{"compound": "amorphous In-Ga oxide (In:Ga = 1:1)", "system": "In atom (neighbours O at 2.15, 2.15, 2.16, 2.19, 2.25 and 2.27 Å; nearest metal Ga at 3.24 Å; 3.62 Å from the defect) at an O vacancy with one H 3.4 Å away (charge 0; as H on metal; the missing O was bonded to 3 In and 1 Ga; the metals nearest to the vacant site are In at 1.6 Å, Ga at 2.2 Å, In at 2.3 Å, In at 3.3 Å and Ga at 3.6 Å)", "method": "HSE06 on r2SCAN geometries", "remark": "a learned potential made the glass; this form is never the stable one in HSE06", "atomic s spin population ρs in the PAW sphere [electrons]": 0.001, "p-projected spin density integrated over the atomic PAW sphere [electrons]": 0.001, "d-projected spin population within the atomic PAW sphere [electrons]": 0.001}
{"compound": "amorphous ternary oxide containing indium and gallium in a mole ratio of 1 to 2", "system": "Ga atom (neighbours O at 1.81, 1.85, 1.98 and 1.98 Å; nearest metal In at 2.90 Å; 4.48 Å from the defect) at an O vacancy holding one H (charge 0; as H on metal; the missing O was bonded to 1 In and 2 Ga; nearest metals Ga at 1.7 Å, Ga at 1.9 Å, Ga at 3.0 Å, Ga at 3.2 Å and In at 3.3 Å)", "method": "LAK on r2SCAN geometries", "remark": "a learned potential made the glass; it may ionize in a larger cell; this form is never the stable one in HSE06", "atomic s spin population ρs in the PAW sphere [electrons]": 0.058, "p-projected spin density integrated over the atomic PAW sphere [electrons]": 0.065, "d-projected spin population within the atomic PAW sphere [electrons]": 0.013}
{"compound": "amorphous Ga-Zn oxide (Ga:Zn = 1:5)", "system": "Zn atom (neighbours O at 1.96, 1.97 and 2.22 Å; nearest metal Zn at 2.60 Å; 2.19 Å from the defect) with the most spin in its sphere at an O vacancy holding one H (charge 0; as H on metal; the missing O was bonded to 4 Zn; nearest metals Zn at 1.9 Å, Zn at 1.9 Å, Zn at 2.2 Å, Zn at 2.7 Å and Zn at 2.9 Å)", "method": "r2SCAN", "remark": "a learned potential made the glass; it may ionize in a larger cell; this form is never the stable one in HSE06", "atomic s spin population ρs in the PAW sphere [electrons]": 0.073, "p-projected spin density integrated over the atomic PAW sphere [electrons]": 0.051, "d-projected spin population within the atomic PAW sphere [electrons]": 0.008}
{"compound": "amorphous mixed oxide of indium, gallium and zinc in the atomic proportions 1:4:1", "system": "O atom (neighbours Ga at 1.86 Å (which has 4 O), Zn at 1.90 Å (4 O), Ga at 1.98 Å (4 O); 2.57 Å from the defect) at an O vacancy (charge +1; the missing O was bonded to 2 Ga and 1 Zn; nearest metals Ga at 1.7 Å, Ga at 2.5 Å, Zn at 2.6 Å, Ga at 2.9 Å and Ga at 3.5 Å)", "method": "LAK on r2SCAN geometries", "remark": "a learned potential made the glass; it may ionize in a larger cell; this form is never the stable one in HSE06", "atomic s spin population ρs in the PAW sphere [electrons]": 0.013, "p-projected spin density integrated over the atomic PAW sphere [electrons]": 0.041}
{"compound": "amorphous InGaZnO4", "system": "O atom (neighbours Ga at 1.88 Å (which has 3 O), Zn at 1.97 Å (4 O), Zn at 2.03 Å (5 O), In at 2.20 Å (5 O); 3.29 Å from the defect) at an O vacancy holding one H (charge 0; as H on metal; the missing O was bonded to 1 In, 1 Ga and 2 Zn; nearest metals Zn at 2.0 Å, Zn at 2.0 Å, Ga at 2.5 Å, In at 2.6 Å and Ga at 3.3 Å)", "method": "HSE06 on r2SCAN geometries", "remark": "a learned potential made the glass; this form is never the stable one in HSE06", "atomic s spin population ρs in the PAW sphere [electrons]": 0.007, "p-projected spin density integrated over the atomic PAW sphere [electrons]": 0.047}
{"compound": "amorphous ternary oxide containing gallium and zinc in a mole ratio of 2 to 1", "system": "O atom (neighbours Ga at 1.87 Å (which has 4 O), Zn at 2.02 Å (3 O), Zn at 2.10 Å (4 O), Ga at 2.31 Å (4 O); 2.75 Å from the defect) at an O vacancy holding one H (charge 0; as H on metal; the missing O was bonded to 2 Ga and 1 Zn; nearest metals Zn at 1.7 Å, Ga at 1.8 Å, Ga at 2.2 Å, Zn at 3.8 Å and Zn at 3.8 Å)", "method": "HSE06 on r2SCAN geometries", "remark": "a learned potential made the glass; the structure isn't a minimum in HSE06; it may ionize in a larger cell; this form is never the stable one in HSE06", "atomic s spin population ρs in the PAW sphere [electrons]": 0.013, "p-projected spin density integrated over the atomic PAW sphere [electrons]": 0.041}
{"compound": "amorphous mixed oxide of indium, gallium and zinc in the atomic proportions 2:3:1", "system": "In atom (neighbours O at 2.13, 2.13, 2.15, 2.15, 2.24 and 2.44 Å; nearest metal Zn at 3.02 Å; 4.35 Å from the defect) at an O vacancy holding one H (charge 0; as H on metal; the missing O was bonded to 1 In, 1 Ga and 1 Zn; nearest metals Ga at 1.9 Å, Zn at 2.0 Å, In at 2.1 Å, In at 3.2 Å and In at 3.2 Å)", "method": "HSE06 on r2SCAN geometries", "remark": "a learned potential made the glass; it may ionize in a larger cell; this form is never the stable one in HSE06", "atomic s spin population ρs in the PAW sphere [electrons]": 0.007, "p-projected spin density integrated over the atomic PAW sphere [electrons]": 0.000, "d-projected spin population within the atomic PAW sphere [electrons]": 0.001}
{"compound": "amorphous mixed oxide of indium, gallium and zinc in the atomic proportions 2:1:1", "system": "In atom (neighbours O at 2.13, 2.13, 2.21, 2.22, 2.28 and 2.30 Å; nearest metal Zn at 2.87 Å; 4.97 Å from the defect) at an O vacancy with one H 2.0 Å away (charge 0; as H on metal; the missing O was bonded to 1 In, 1 Ga and 1 Zn; the metals nearest to the vacant site are Ga at 1.7 Å, In at 2.3 Å, Zn at 2.6 Å, Zn at 2.9 Å and Ga at 3.4 Å)", "method": "LAK on r2SCAN geometries", "remark": "a learned potential made the glass; this form is never the stable one in HSE06", "atomic s spin population ρs in the PAW sphere [electrons]": 0.003, "p-projected spin density integrated over the atomic PAW sphere [electrons]": 0.002, "d-projected spin population within the atomic PAW sphere [electrons]": 0.001}
{"compound": "amorphous mixed oxide of indium, gallium and zinc in the atomic proportions 1:2:1", "system": "In atom (neighbours O at 2.00, 2.07, 2.16, 2.18 and 2.46 Å; nearest metal Ga at 3.09 Å; 5.09 Å from the defect) at an O vacancy holding one H (charge 0; as H on metal; the missing O was bonded to 2 In and 1 Ga; nearest metals Ga at 2.0 Å, In at 2.1 Å, In at 2.2 Å, In at 3.2 Å and Zn at 3.3 Å)", "method": "LAK on r2SCAN geometries", "remark": "a learned potential made the glass; it may ionize in a larger cell; this form is never the stable one in HSE06", "atomic s spin population ρs in the PAW sphere [electrons]": 0.003, "p-projected spin density integrated over the atomic PAW sphere [electrons]": 0.000, "d-projected spin population within the atomic PAW sphere [electrons]": 0.001}
{"compound": "amorphous ternary oxide containing gallium and zinc in a mole ratio of 1 to 2", "system": "Zn atom (neighbours O at 1.94, 1.97, 1.99 and 2.02 Å; nearest metal Zn at 2.72 Å; 4.17 Å from the defect) at an O vacancy with one H 2.1 Å away (charge 0; as H on metal; the missing O was bonded to 1 Ga and 3 Zn; the metals nearest to the vacant site are Ga at 1.7 Å, Zn at 2.1 Å, Zn at 2.4 Å, Zn at 2.4 Å and Zn at 3.3 Å)", "method": "r2SCAN", "remark": "a learned potential made the glass; it may ionize in a larger cell; this form is never the stable one in HSE06", "atomic s spin population ρs in the PAW sphere [electrons]": 0.006, "p-projected spin density integrated over the atomic PAW sphere [electrons]": 0.004, "d-projected spin population within the atomic PAW sphere [electrons]": 0.001}
{"compound": "amorphous In-Ga-Zn oxide (In:Ga:Zn = 1:3:6)", "system": "In atom (neighbours O at 2.03, 2.06, 2.10 and 2.13 Å; nearest metal Zn at 2.96 Å; 4.64 Å from the defect) at an O vacancy holding one H (charge 0; as H on metal; the missing O was bonded to 1 Ga and 3 Zn; nearest metals Zn at 1.6 Å, Ga at 1.8 Å, Zn at 2.2 Å, Zn at 2.7 Å and Zn at 3.5 Å)", "method": "r2SCAN", "remark": "a learned potential made the glass; this form is never the stable one in HSE06", "atomic s spin population ρs in the PAW sphere [electrons]": 0.007, "p-projected spin density integrated over the atomic PAW sphere [electrons]": 0.003, "d-projected spin population within the atomic PAW sphere [electrons]": 0.000}
{"compound": "amorphous In-Ga-Zn oxide (In:Ga:Zn = 4:2:3)", "system": "Zn atom (neighbours O at 1.89, 1.95, 2.03 and 2.06 Å; nearest metal Zn at 2.67 Å; 4.77 Å from the defect) at an O vacancy holding one H (charge 0; as H on metal; the missing O was bonded to 2 In and 1 Zn; nearest metals Zn at 1.8 Å, In at 1.8 Å, In at 3.3 Å, Ga at 3.5 Å and In at 3.5 Å)", "method": "r2SCAN", "remark": "a learned potential made the glass; it may ionize in a larger cell; this form is never the stable one in HSE06", "atomic s spin population ρs in the PAW sphere [electrons]": 0.000, "p-projected spin density integrated over the atomic PAW sphere [electrons]": 0.001, "d-projected spin population within the atomic PAW sphere [electrons]": 0.013}
{"compound": "amorphous ternary oxide containing indium and gallium in a mole ratio of 2 to 1", "system": "In atom (neighbours O at 2.05, 2.13, 2.18, 2.25, 2.25 and 2.31 Å; nearest metal In at 2.94 Å; 6.07 Å from the defect) at an O vacancy holding one H (charge 0; as H on metal; the missing O was bonded to 2 In and 2 Ga; nearest metals In at 1.8 Å, Ga at 2.1 Å, In at 2.5 Å, Ga at 2.9 Å and In at 3.0 Å)", "method": "HSE06 on r2SCAN geometries", "remark": "a learned potential made the glass; it may ionize in a larger cell; this form is never the stable one in HSE06", "atomic s spin population ρs in the PAW sphere [electrons]": 0.003, "p-projected spin density integrated over the atomic PAW sphere [electrons]": 0.001, "d-projected spin population within the atomic PAW sphere [electrons]": 0.000}
{"compound": "amorphous ternary oxide containing gallium and zinc in a mole ratio of 5 to 1", "system": "Ga atom (neighbours O at 1.80, 1.83, 1.86 and 1.87 Å; nearest metal Ga at 3.04 Å; 3.36 Å from the defect) at an O vacancy holding one H (charge 0; as H on metal; the missing O was bonded to 2 Ga and 1 Zn; nearest metals Ga at 1.6 Å, Zn at 2.1 Å, Ga at 2.8 Å, Ga at 3.1 Å and Ga at 3.2 Å)", "method": "HSE06 on r2SCAN geometries", "remark": "a learned potential made the glass; this form is never the stable one in HSE06", "atomic s spin population ρs in the PAW sphere [electrons]": 0.005, "p-projected spin density integrated over the atomic PAW sphere [electrons]": 0.005, "d-projected spin population within the atomic PAW sphere [electrons]": 0.001}
{"compound": "amorphous mixed oxide of indium, gallium and zinc in the atomic proportions 1:3:2", "system": "In atom (neighbours O at 2.02, 2.15, 2.15 and 2.61 Å; nearest metal Ga at 2.94 Å; 2.02 Å from the defect) with the most spin in its sphere at an O vacancy with one H 2.4 Å away (charge 0; as H on metal; the missing O was bonded to 2 In, 1 Ga and 1 Zn; the metals nearest to the vacant site are In at 2.0 Å, In at 2.1 Å, Ga at 2.2 Å, Zn at 2.5 Å and Zn at 3.6 Å)", "method": "LAK on r2SCAN geometries", "remark": "a learned potential made the glass; this form is never the stable one in HSE06", "atomic s spin population ρs in the PAW sphere [electrons]": 0.155, "p-projected spin density integrated over the atomic PAW sphere [electrons]": 0.099, "d-projected spin population within the atomic PAW sphere [electrons]": -0.002}
{"compound": "amorphous ternary oxide containing gallium and zinc in a mole ratio of 1 to 1", "system": "Ga atom (neighbours O at 1.83, 1.85, 1.86 and 1.88 Å; nearest metal Zn at 3.01 Å; 6.36 Å from the defect) at an O vacancy holding one H (charge 0; as H on metal; the missing O was bonded to 2 Ga and 2 Zn; nearest metals Zn at 1.8 Å, Ga at 2.1 Å, Zn at 2.6 Å, Ga at 2.8 Å and Zn at 3.1 Å)", "method": "r2SCAN", "remark": "a learned potential made the glass; it may ionize in a larger cell; this form is never the stable one in HSE06", "atomic s spin population ρs in the PAW sphere [electrons]": 0.004, "p-projected spin density integrated over the atomic PAW sphere [electrons]": -0.001, "d-projected spin population within the atomic PAW sphere [electrons]": 0.000}
{"compound": "amorphous In-Ga-Zn oxide (In:Ga:Zn = 4:1:1)", "system": "In atom (neighbours O at 2.08, 2.11, 2.11 and 2.24 Å; nearest metal Ga at 2.66 Å; 3.11 Å from the defect) at an O vacancy holding one H (charge 0; as H on metal; the missing O was bonded to 3 In; nearest metals In at 1.9 Å, In at 2.3 Å, In at 2.8 Å, In at 3.1 Å and Ga at 3.1 Å)", "method": "HSE06 on r2SCAN geometries", "remark": "a learned potential made the glass; the structure isn't a minimum in HSE06; this form is never the stable one in HSE06", "atomic s spin population ρs in the PAW sphere [electrons]": 0.080, "p-projected spin density integrated over the atomic PAW sphere [electrons]": 0.053, "d-projected spin population within the atomic PAW sphere [electrons]": 0.015}
{"compound": "amorphous Ga2O3", "system": "O atom (neighbours Ga at 1.86 Å (which has 4 O), Ga at 1.88 Å (4 O), Ga at 1.92 Å (2 O); 2.72 Å from the defect) at an O vacancy with one H 2.1 Å away (charge 0; as H on metal; the missing O was bonded to 2 Ga; the metals nearest to the vacant site are Ga at 1.2 Å, Ga at 2.2 Å, Ga at 3.2 Å, Ga at 3.5 Å and Ga at 3.5 Å)", "method": "HSE06 on r2SCAN geometries", "remark": "a learned potential made the glass; this form is never the stable one in HSE06", "atomic s spin population ρs in the PAW sphere [electrons]": 0.006, "p-projected spin density integrated over the atomic PAW sphere [electrons]": 0.021}
{"compound": "amorphous ternary oxide containing indium and zinc in a mole ratio of 2 to 1", "system": "In atom (neighbours O at 2.10, 2.13, 2.14, 2.14 and 2.15 Å; nearest metal Zn at 3.07 Å; 4.04 Å from the defect) at an O vacancy with one H 2.6 Å away (charge 0; as H on metal; the missing O was bonded to 3 In and 1 Zn; the metals nearest to the vacant site are In at 1.8 Å, Zn at 1.9 Å, In at 2.2 Å, In at 2.7 Å and In at 3.4 Å)", "method": "HSE06 on r2SCAN geometries", "remark": "a learned potential made the glass; the structure isn't a minimum in HSE06; it may ionize in a larger cell; this form is never the stable one in HSE06", "atomic s spin population ρs in the PAW sphere [electrons]": 0.003, "p-projected spin density integrated over the atomic PAW sphere [electrons]": 0.000, "d-projected spin population within the atomic PAW sphere [electrons]": 0.001}
{"compound": "amorphous mixed oxide of indium, gallium and zinc in the atomic proportions 3:1:2", "system": "Ga atom (neighbours O at 1.85, 1.87 and 1.89 Å; nearest metal Zn at 2.89 Å; 1.78 Å from the defect) with the most spin in its sphere at an O vacancy with one H 3.6 Å away (charge 0; as H on metal; the missing O was bonded to 3 In and 1 Ga; the metals nearest to the vacant site are Zn at 1.7 Å, Ga at 1.8 Å, In at 2.5 Å, Zn at 2.9 Å and Zn at 3.5 Å)", "method": "r2SCAN", "remark": "a learned potential made the glass; this form is never the stable one in HSE06", "atomic s spin population ρs in the PAW sphere [electrons]": 0.080, "p-projected spin density integrated over the atomic PAW sphere [electrons]": 0.092, "d-projected spin population within the atomic PAW sphere [electrons]": 0.011}
{"compound": "amorphous mixed oxide of indium, gallium and zinc in the atomic proportions 2:1:3", "system": "In atom (neighbours O at 2.06, 2.09, 2.11, 2.23 and 2.23 Å; nearest metal Ga at 3.00 Å; 3.19 Å from the defect) at an O vacancy with one H 3.5 Å away (charge 0; as H on metal; the missing O was bonded to 1 Ga and 3 Zn; the metals nearest to the vacant site are Zn at 1.6 Å, Zn at 2.0 Å, Zn at 2.0 Å, Zn at 2.2 Å and Zn at 3.2 Å)", "method": "LAK on r2SCAN geometries", "remark": "a learned potential made the glass; this form is never the stable one in HSE06", "atomic s spin population ρs in the PAW sphere [electrons]": 0.001, "p-projected spin density integrated over the atomic PAW sphere [electrons]": 0.002, "d-projected spin population within the atomic PAW sphere [electrons]": 0.004}